DFT results

[LDA (VWN)] Fe2TaZr in P4/mmm: calculated bandgap energy = 0.00 eV